Computed values

Task: estimate the r²SCAN result for Sr5GeAs2 (Cmcm).
Answer: net spin moment 0.0 μB per atom

Task: estimate the r²SCAN result for Ga2 Ge1 (No. 53).
Answer: net spin moment 0.0 μB per atom

Q: What does r²SCAN give for NiPd5 (P4/mmm)?
A: The net spin moment is 0.4 μB per atom.

Q: What does r2SCAN+D4 give for Bi4 Li2 Se7 (No. 166)?
A: The modulus of rigidity is 11 GPa and the elastic modulus (E) is 29 GPa.

Task: estimate the r²SCAN result for La2 O6 Pd1 Si1 (No. 62).
Answer: net spin moment 0.0 μB per atom

Q: What does HSE06 give for Ca1 Cd3 Na4 O10 Zr2 (No. 12)?
A: The computed band gap E_g is 3.9 eV.

Q: What does r2SCAN+rVV10 give for yttrium monocarbide (No. 63)?
A: The highest magnetic moment on any atom is 0.04 Bohr magnetons, the μ_0M_s is 0.06 T and the absolute spin polarisation at the Fermi level is 10 %.

Task: estimate the r2SCAN+U result for Ge1 Li10 Ni4 O11 (No. 2).
Answer: cell volume per atom 10 Å³ per atom

Q: What does r2SCAN+rVV10 give for Ni1 P1 Zn1 (No. 216)?
A: The heat of formation is -0.2 eV/atom.

Q: What does r²SCAN give for Ta11Au2C9 (R-3m)?
A: The net spin moment is 0.0 μB per atom.

Q: What does r²SCAN give for NiGa2ZrN4 (R-3m)?
A: The heat of formation is -0.6 eV/atom.

Task: estimate the r2SCAN+DMFT at 600 K with a fixed double counting result for Cr2Mn4GeSiC2 (Amm2) (double counting: fixed, bands: r2scan, kelvin: 600).
Answer: share of the density of states projected onto magnetic ions at the poorer gap edge in dynamical mean-field theory (0 if there is no gap or a wide band sets it) 0.00 %

Q: What does r2SCAN+rVV10 give for Te4 W1 Zr1 (No. 12) (spin polarisation off)?
A: The cell volume per atom is 29 Å³ per atom.

Task: estimate the r²SCAN result for Sr2LaO3 (I4/mmm).
Answer: net spin moment 0.0 μB per atom

Q: What does r2SCAN+U give for B1 Mn1 O5 Y1 (No. 158)?
A: The density is 4.51 g/cm^3 and the E_compound − E_competing phases is 38 meV atom⁻¹.

Task: estimate the r2SCAN+rVV10 result for Mg1 Ni4 S5 (No. 82).
Answer: density 3.99 g/cm^3, E_compound − E_competing phases 140 meV atom⁻¹ and cohesion energy 4.29 eV/atom

Task: estimate the r2SCAN+rVV10 result for As2 O6 Sr1 (No. 193).
Answer: heat of formation -2.0 eV/atom

Q: What does r²SCAN give for Ag1 Mo1 O5 Sc1 (No. 139)?
A: The density is 3.92 g/cm^3, the E_compound − E_competing phases is 232 meV atom⁻¹ and the cohesion energy is 5.44 eV/atom.

Task: estimate the r2SCAN+rVV10 result for Bi2 Ni1 S6 Si1 (No. 14).
Answer: computed band gap E_g 1.2 eV

Q: What does r2SCAN+rVV10 give for Ir1 O5 Ta1 (No. 65) (remark: the magnetic order is undecided)?
A: The net spin moment is 0.0 μB per atom.

Task: estimate the r2SCAN+rVV10 result for BiIrO3 (P21/m).
Answer: cell volume per atom 13 Å³ per atom

Task: estimate the r²SCAN result for C4 Co1 V4 (No. 139).
Answer: cell volume per atom 9 Å³ per atom

Q: What does r2SCAN+rVV10 give for Cl4 Lu1 Sc1 (No. 164)?
A: The cell volume per atom is 23 Å³ per atom.

Task: estimate the HSE06 result for O4 V3 (No. 141).
Answer: computed smallest direct gap 1.44 eV, density 4.83 g/cm^3 and E_compound − E_competing phases 4 meV atom⁻¹